DFT results

compound & symmetry & case & theory & remark & result \\
\hline
monoclinic (P21/c) HfO2 with La on 6.25% of the cation sites, Ce on 3.12% of the cation sites and compensating vacancies on 1.56% of the O sites & - & stress-free, one quasi-random Hf29La2CeO63 cell & r2SCAN+rVV10 & - & β angle 98.2 deg; volume per cation 34.99 Å^3 \\
β-Si$_3$N$_4$(0001) with 0.7 HF/nm² adsorbed on a surface initially bearing 6.0 F/nm² and 6.0 NH/nm² & - & simulation cell with a 1.50 nm² cross-section parallel to the surface & r2SCAN+rVV10 & - & number of back bonds broken in the simulation cell 0.0 \\
gaseous Rh(CH3NC(CH2)NCH3)(CO)2 & - & - & ωB97M-V//ωB97X-D3(BJ) & - & spin multiplicity of the ground state 2 \\
gas-phase reaction B(SH)⁺ → B + SH⁺ & - & - & ωB97M-V//ωB97X-D3(BJ) & not checked against measurements & fragmentation energy at 0 K 5.41 eV \\
bare Cu(111) & - & reaction Ru(dmbd)(CO)3 → Ru(dmbd)(CO)2* + CO* (Ru(dmbd)(CO)3 = tricarbonyl(2,3-dimethylbutadiene)ruthenium) at a full inhibitor layer of 3-hexyne (bound by hexyne → C6H9* + ½ H2; 2.7 per nm²), less one molecule per cell,, 1.48 nm² cell, gas at 10 Pa & transition-state theory on rev-vdW-DF2//r2SCAN+rVV10 & not checked against measurements; from a constrained structure, not a true saddle; the inhibitors move aside, over an unknown barrier; the top may be a constrained point on the way into the layer; with estimated vibrations & Arrhenius activation energy of the reaction from the adsorbed state at 250 °C 1.30 eV; log10 of the first-order rate constant for reaction of the adsorbed species, in s⁻¹, at 250 °C -0.4; log10 of the rate constant of the reverse reaction in s⁻¹ at 250 °C 6.5; log10 of the site-normalised forward rate (s⁻¹) at 250 °C, reverse step neglected -8.8 \\
bare cubic TaN(100), distorted & - & reacted B2H6 (rearranged), coverage 0.65 per nm² & r2SCAN on r2SCAN+rVV10 geometries & the thin slab distorts; the surface is metastable, as it has a lower form; other products may be lower & work function of the adsorbate-covered surface 3.54 eV \\
TiAl & P4/mmm & P trapped at a vacancy of Al, P next to 8 Ti and 4 Al & r2SCAN meta-GGA & not checked against measurements; run without spin, though r2SCAN would give the crystal moments & interstitial P–vacancy binding energy without zero-point correction (positive = attractive) 4.50 eV; interstitial P–vacancy binding energy including zero-point energy (positive = attractive) 4.55 eV \\
F/a-Al$_2$O$_3$ at 7.2 F atoms nm⁻² & - & adsorbed atomic O, adsorbate coverage of 0.90 per nm² & r2SCAN on r2SCAN+rVV10 geometries & one small patch, and a learned potential made the glass; the surface is metastable, as it has a lower form; a bond of the surface opens & vacuum level (VL) shift due to the adsorbate, referenced to the adsorbate-free surface 0.12 eV \\
ligand-exchange intermediate for TaF$_5$(g) + AlH(CH$_3$)$_2$(g) → TaHF$_4$(g) + Al(CH$_3$)$_2$F(g) & - & total spin 0, having both the existing and the new bonds & ωB97X-D3(BJ) & - & r_Al–F (bond formed during the reaction) 1.84 Å; MBO(Al–F) for the bond formed during the reaction 0.54 \\
P substituting for Si at the coincidence interface of C54 TiSi2(001) with Si-terminated 3C-SiC(111) & - & substituting on the most open Si site, one solute atom per 0.59 nm², matched at 3:7 surface cells, rotated by 10.7°, SiC strained by 1.6% and 1%, with a the shortest axis and c the longest & r2SCAN meta-GGA & not checked against measurements; an idealized interface, with no sites tried inside the SiC & ΔE$_{seg}$ from a substitutional site in bulk TiSi$_2$ (negative = attractive) 0.39 eV \\
the reaction Ni(iPr-amd)2* + H* → Ni(iPr-amd)* + HiPr-amd* on Ni-terminated δ-Ni2Si(100) (axes b < a < c) & - & HiPr-amd: N,N'-diisopropylacetamidine, iPr-amd: N,N'-diisopropylacetamidinate & harmonic transition-state theory on RPBE//rev-vdW-DF2 & only an estimate, as no saddle converged & common logarithm of the rate constant of the forward reaction in s⁻¹ per site, at 200 °C and unit coverages -2.0; common logarithm of the rate constant of the forward reaction in s⁻¹ per site, at 300 °C and unit coverages 0.7; common logarithm of the rate constant of the forward reaction in s⁻¹ per site, at 400 °C and unit coverages 2.7; log10 k$_b$ (s⁻¹ per site, unit coverages) at 300 °C -15.4 \\
Si$_{36}$N$_{22}$C$_{28}$H$_{54}$ model of a-SiCN:H at 39 at% H & - & reaction Si-CH3 + HF → Si-F + CH4 of one molecule with one Si-CH3 bond, attack on Si bonded to 2 N and 2 C, cleaving one 1.85 Å bond to C that carries 3 H and 1 Si, at 108°, 110° and 114° to that bond, site chosen for low product energy & transition-state theory on r2SCAN+rVV10 & not checked against measurements; the glass is a bond-switching model; the highest of 2 saddles; no tunnelling or back reaction & log₁₀ A (pre-exponential factor A in s⁻¹, with zero-point correction, 25 °C) 13.1; intrinsic rate constant at 400 °C with the molecule in place at the bond (log10 of the value in s⁻¹) -0.9; log₁₀ of the pseudo-first-order rate constant per bond in s⁻¹, in equilibrium with gas at 1 bar and 400 °C -7.2; log₁₀ A (pre-exponential factor A in s⁻¹, with zero-point correction, 400 °C) 12.7; intrinsic rate constant at 900 °C with the molecule in place at the bond (log10 of the value in s⁻¹) 4.8; log₁₀ of the pseudo-first-order rate constant per bond in s⁻¹, in equilibrium with gas at 1 bar and 900 °C -1.7 \\
amorphous indium gallium zinc oxide with an atomic ratio of In:Ga:Zn = 5:1:6 & - & In atom (bonded to 6 O; 2.72 Å from the defect) at interstitial H (charge -1; as a hydroxyl; nearest metals Zn at 2.4 Å, Zn at 2.5 Å, In at 2.7 Å, Zn at 2.9 Å and Zn at 3.3 Å) & r2SCAN meta-GGA & such values missed their lab check, which had only other elements; a learned potential made the glass; it may ionize in a larger cell; metals trap two of the electrons, and in HSE06 such forms are almost never as stable as charge +1 & QCC C_Q for In-115 -143 MHz; quadrupolar asymmetry parameter η$_Q$ 0.38 \\
amorphous In-Zn-O with In:Zn = 1:3 & - & Zn atom (bonded to 4 O; 3.63 Å from the defect) at an O vacancy holding two H (charge +2; as one H on metal and a hydroxyl; the missing O was bonded to 1 In and 3 Zn; nearest metals Zn at 2.0 Å, Zn at 2.3 Å, Zn at 2.4 Å, In at 2.4 Å and Zn at 3.2 Å) & LAK on r2SCAN geometries & such values missed their lab check; a learned potential made the glass & electric quadrupole interaction constant C_Q(⁶⁷Zn) -17.8 MHz \\
the reaction Ta(CH3)3Cl2* + H* → Ta(CH3)2Cl2* + CH4* on Al-terminated Al3Ta(110) & - & - & harmonic transition-state theory on optB88-vdW//rev-vdW-DF2 & the same calculation in rev-vdW-DF2 missed its lab check on barriers & log10 k$_b$ (s⁻¹ per site, unit coverages) at 300 °C -11.1 \\
gaseous SOI2 & - & name: diiodooxosulfur & ωB97M-V//ωB97X-D3(BJ) & - & weight of I-centered 5p orbitals in the vertical-ionization hole orbital 49 %; weight of O-centered 2p orbitals in the vertical-ionization hole orbital 27 %; weight of S-centered 3p orbitals in the vertical-ionization hole orbital 15 %; weight of S-centered 3s orbitals in the vertical-ionization hole orbital 6 %; √⟨r²⟩ of the orbital emptied upon vertical ionization 2.2 Å \\
cubic diindium trioxide & - & S dopant on an O site (SO), net spin moment: 0 μB for charge +6, 1 μB for charge +5 & HSE06 hybrid DFT & it has rearranged away from the named sites; the same atoms are lower as another defect; one charge is never the lowest (negative U); an unsure charge correction & (6+/5+) transition level above the valence band 1.50 eV; (6+/5+) transition level below the conduction band 1.11 eV \\
Si–N bond-breaking reaction between HF$_2$⁻ and a cluster mimicking silicon nitride (Si(NH$_2$)(OH)$_2$-N(SiH$_3$)$_2$) under aqueous conditions & - & with 3 extra explicit water molecules and 1 M etchant, via an associative route & PBE0-D3(BJ)/SMD//B3LYP-D4 & this method missed its lab check; the change with temperature is unreliable; probably overstates the barrier, as another protonated group would leave first; ωB97M-V's Si-N barriers are far below those from measured etch rates & log10 k (Eyring, per bond, k in s⁻¹, 80 °C, 1 M etchant) 4.5 \\
gas-phase Ga(C2H5)3 + AlCl3 ligand-exchange product complex before dissociation into Ga(C2H5)2Cl and Al(C2H5)Cl2 & - & singlet & ωB97X-D3(BJ) & - & ΔS(298 K, 1 bar) relative to separated reactants -169.1 J/(mol K); r_Ga–Cl (extra reactant–reactant bond) 2.41 Å; Ga–Cl Mayer BO (additional inter-reactant bond) 0.45; Hirshfeld fragment charge (first reactant) 0.04 e \\
initially bare InP(110), after adsorbing 10.9 F per nm² & - & 1.47 nm² cell & r2SCAN+rVV10 & a rebuilt layer, which a real surface needn't reach & mean net Bader charge before modification, lifted surface P atoms bonded to 6 added F atoms -0.82 e; Bader charge after modification (mean), lifted surface P bonded to 6 added F 4.02 e \\
aqueous [In(H3SiO4)(OH)(H2O)4]⁺ & - & octahedral, singlet, ligand bound by 1 O, protonated at O ×3; ligand, in any protonation state: silicate & B3LYP-D4/C-PCM with no outer waters & - & O–H bond length of the H with the most positive partial charge 0.972 Å; ZPVE 417.4 kJ mol⁻¹; CN_In 6 \\
monoclinic (P21/c) HfO2 with La on 3.12% of the cation sites, Gd on 3.12% of the cation sites and compensating vacancies on 1.56% of the O sites & - & stress-free, one quasi-random Hf30LaGdO63 cell & DFT-LDA & not checked against measurements & mean optical dielectric constant 4.96 \\
rearranged hydroxylated hexagonal La$_2$O$_3$(0001) surface with OH groups, after substitution of Br for 2.5 OH per nm² & - & simulation cell with a 1.20 nm² cross-section parallel to the surface & r2SCAN+rVV10 & a rebuilt layer, which a real surface needn't reach & number of back bonds broken in the simulation cell 1 \\
the aqueous conversion of [AsCl2(OH)2]⁻ (seesaw, singlet) to [AsOCl2]⁻ (trigonal pyramidal, singlet) & - & balanced by liquid water & LC-ωPBE-D3(BJ)/SMD//B3LYP-D4 with no outer waters & not checked against measurements & standard free energy change ΔG° at 25 °C 16.8 kJ mol⁻¹ \\
H-elimination step cyclo[CCHCH(O)CHCHCH]* → cyclo[CCCH(O)CHCHCH]* + H* on an Mo(321) slab & - & - & r2SCAN+rVV10//rev-vdW-DF2 & the same calculation in rev-vdW-DF2 missed its lab check & forward barrier E$_a$,fwd, referenced to the adsorbed reactant 0.22 eV \\
Si_Al at the NiAl(110)//Ru(0001) CSL interface & - & area per solute 0.93 nm², surface cell ratio 8:15, relative rotation 30°, residual Ru strain -0.2% / -2.2% & r2SCAN meta-GGA & this method missed its lab check; an idealized interface, with no sites tried inside the Ru; the conductor would break within itself first & ΔW$_{sep}$ per solute atom (Rice-Wang), solute on the NiAl fracture surface, negative for embrittlement -0.05 eV; change in Griffith work of interfacial separation due to the solute, per unit area, solute on the NiAl free surface after cleavage -0.01 J m-2 \\
InGaZnO$_4$ in the amorphous phase & - & O atom (neighbours Zn at 1.94 Å (which has 4 O), In at 2.14 Å (5 O), In at 2.14 Å (5 O), In at 2.34 Å (7 O)), quenched structure 7, no defects, broadening of 1 eV, energy axis shifted so the ZnO peak matches experiment & r2SCAN with half a core hole & such values missed their lab check; a learned potential made the glass & E$_{onset}$ (O K-edge, σ = 0.25 Mb) 531.53 eV; center of mass of the O K-edge XAS spectrum between 528 and 548 eV 538.50 eV; location of the 1st of 2 maxima in the O K-edge absorption cross-section 533.6 eV; energy position of oxygen K-edge XANES peak 2 of 2 538.9 eV \\
zinc blende GaN with As on 8.33% of the anion sites & - & Ga$_{48}$N$_{44}$As$_4$ supercell, zero stress & DFT (PBEsol) & not checked against measurements & ΔE vs. wurtzite (B4) 7.8 meV per formula unit \\
amorphous indium gallium zinc oxide with an atomic ratio of In:Ga:Zn = 2:1:1 & - & O atom (neighbours In at 2.13 Å (which has 5 O), In at 2.16 Å (5 O), Ga at 2.20 Å (5 O), In at 2.33 Å (5 O); 2.44 Å from the defect) at an O vacancy (charge +2; the missing O was bonded to 4 In; nearest metals In at 2.1 Å, In at 2.5 Å, In at 2.6 Å, In at 2.7 Å and Zn at 3.6 Å), spectrum broadened by 1 eV, photon energies calibrated using the experimental ZnO peak & r2SCAN with half a core hole & not checked against measurements; a learned potential made the glass & cross section at the 1st of 3 maxima in the O K-edge NEXAFS spectrum 1.09 Mb; O K-edge absorption cross section at the 2nd of 3 peaks 0.67 Mb; O K-edge XANES peak cross-section (peak 3 of 3) 0.88 Mb \\
tetragonal (P42/nmc) Hf0.5Zr0.5O2 with Ca on 3.12% of the cation sites and compensating vacancies on 1.56% of the O sites & - & clamped to the polar phase's (111) plane at -2% biaxial strain, in its own lowest orientation, one quasi-random Zr16Hf15CaO63 cell & r2SCAN+rVV10 & this method missed its lab check; the tetragonal cell is distorted, and is tetragonal only on average & total energy relative to the ferroelectric orthorhombic (Pca2_1) film 13.4 meV per formula unit \\
e + Si$_2$H$_5$ → SiH$_3$ + SiH$_2$+ + 2e (dissociative ionization, gas phase) & - & - & B2GP-PLYP-D3(BJ)//ωB97X-D3(BJ) & not checked against measurements & thermodynamic threshold (T = 0 K) 11.37 eV \\
HfO$_2$ (polar orthorhombic, No. 29) doped with In and Nb on 6.25% and 6.25% of the cation sites respectively & - & zero pressure, one Hf$_{28}$In$_2$Nb$_2$O$_{64}$ SQS & HSE06 hybrid DFT & not checked against measurements & theoretical energy band gap (counting any defect levels) 4.76 eV \\